crystal & symmetry & case & functional & remark & result & expt. \\
\hline
SnGe$_2$SeTe$_2$(010) slab & Cm & 6.3 Å slab & LDA & - & ionisation energy 4.81 eV & - \\
wurtzite ZnO & P63mc & (10-10) surface, 11.4 Å film & vdW-DF-cx & doubtful: it includes the strain energy of another functional's geometry & γ$_{surf}$ 1.09 J/m² & - \\
In$_3$GaP$_2$As$_2$ & Amm2 & - & PW91 & - & calculated electronic gap between occupied and empty levels 0.122 eV & - \\
graphite (C) & P6$_3$/mmc & - & rev-vdW-DF2 & - & cell length a 2.465 Å; c-axis lattice parameter 6.603 Å; ρ$_{calc}$ 2.296 g/cc; mean NN distance 1.423 Å; average spacing between adjacent layers 3.302 Å & a = 2.461, c = 6.709 Å (graphite, undoped, well-annealed natural graphite), density 3.52 g/cm³ (hexagonal diamond (lonsdaleite, 2H), theoretical density from lattice constants) \\
Pt$_4$Si$_3$Ge & Pm & - & r²SCAN+SOC & - & electronic density of states near the Fermi level (within about 0.4 eV) 0.239 states/eV per atom & - \\
LiSc$_2$Pt & Fm-3m & - & PBEsol & - & electronic density of states near the Fermi level (within about 0.4 eV) 0.663 states/eV per atom & - \\
CoNiSi2 & Pmc21 & (010) surface, 17.5 Å film & PET-OMAD-S (machine-learned potential) & - & γ$_{surf}$ 3.29 J/m² & - \\
Pb$_4$TeSe$_3$ & Pm-3m & - & r2SCAN & - & V/N 31.0 Å3/atom & - \\
ZrTiSi$_4$(010) slab & Pmmn & 5.4 Å slab & LDA & - & γ$_{surf}$ 1.96 J/m² & - \\
NiFe(100) slab & C2/m & 12.4 Å slab & PBE & - & work function Φ 4.85 eV & - \\
TaWN2 & P3m1 & (11-20) surface, 6.1 Å film & PBE & doubtful: the cells may differ in a second way, such as a distortion that only some of them made, so their differences needn't come from the stated change & electronic density of states near the Fermi level (within about 0.2 eV) 0.348 states/eV per atom & - \\
Al6P2NAs3 & P31m & - & PBE & - & electron band mass 0.17 mₑ & - \\
MnBi2Se2Te2 & R-3m & sheet, 1 layer & PW91 & - & ionisation energy 5.12 eV & - \\
Ti$_3$CN$_2$ & I4/mmm & point defect V$_{\mathrm{N}}$[0], 30 atoms/cell & r2SCAN & - & average outward displacement of the defect's nearest neighbors 0.094 Å; maximum displacement of a host atom from its unrelaxed position 0.109 Å & - \\
AgAu & P6$_3$/mmc & - & PBEsol & - & electronic density of states near the Fermi level (within about 0.4 eV) 0.272 states/eV per atom; max. Γ phonon freq. (computed cell) 184.3 1/cm; alloy formation energy referenced to the P63/mmc phases of gold and silver -38.97 meV atom⁻¹ & - \\
Al5Sb2As3 & Cm & - & PBEsol & - & V/N 25.3 Å3/atom & - \\
MgCdZnTe$_3$(10-10) slab & P6$_3$mc & 3.9 Å slab & LDA & - & calculated minimum vertical band gap 2.084 eV & - \\
MoS$_2$ & - & point defect Cl$_{\mathrm{S}}$ in a sheet, doped with 7.14% chlorine & PBEsol & doubtful & work function Φ 4.17 eV & - \\
TaMo & Cmmm & - & PET-MAD-S 1.6 (machine-learned potential) & - & V/N 16.8 Å3/atom & - \\
H$_2$Al$_2$SO$_3$ & - & point defect V$_{\mathrm{O}}$[0] (site 3 of 3) in a sheet, 32 atoms/cell & r2SCAN & doubtful & electron affinity (EA) 0.55 eV & - \\
NbWC$_2$(110) slab & P4/mmm & 8.8 Å slab & PBE & - & work function Φ 4.00 eV & - \\
YIn$_2$GaN$_4$ & Cm & - & r2SCAN & - & minimum distance between any two atoms 1.939 Å & - \\
TaNbCN & R3m & (11-20) surface, 6.3 Å film & PBEsol & - & γ$_{surf}$ 3.02 J/m² & - \\
FeNiB$_2$(010) slab & Amm2 & 7.0 Å slab & BLYP & doubtful: it includes the strain energy of another functional's geometry & γ$_{surf}$ 2.21 J/m² & - \\
TiSnS$_4$ & C2/m & 2D sheet, 2L & rev-vdW-DF2 & - & work function Φ 6.51 eV & - \\
Be5O4S & R3m & neutral Be vacancy (site 1 of 5), 40-atom cell & LDA & doubtful & net spin magnetization integrated over the cell 0.213 Bohr magnetons; largest on-site spin moment 0.048 Bohr magnetons & - \\
Lu$_4$S$_5$O & C2 & - & r2SCAN & - & cell length a 11.42 Å; b 6.462 Å; c-axis lattice parameter 6.793 Å; angle between the a and c axes of the conventional cell 120.3 deg & - \\
TaSiC$_2$(11-20) slab & R3m & 8.0 Å slab & MACE-MPA-0 (machine-learned potential) & - & γ$_{surf}$ 1.69 J/m² & - \\
Ni(001) slab & Fm-3m & 8.7 Å slab & WC & doubtful: it includes the strain energy of another functional's geometry & γ$_{surf}$ 2.62 J/m² & Ni (Fm-3m): mean surface energy 1.86 J/m² \\
TaNb$_3$C$_4$ & Pm-3m & - & PBE & - & formation enthalpy -0.63 eV/atom & - \\
MnS$_2$(001) slab & Pa-3 & 5.5 Å slab & LDA & doubtful & electronic density of states near the Fermi level (within about 0.2 eV) 0.192 states/eV per atom; spin polarization near E$_F$ -96.05 % & - \\
As$_2$Se$_3$ & - & point defect Se$_{\mathrm{As}}$[0] in a sheet, 30 atoms/cell & RPBE & - & net spin magnetization integrated over the cell 1 Bohr magnetons; largest on-site spin moment 0.217 Bohr magnetons & - \\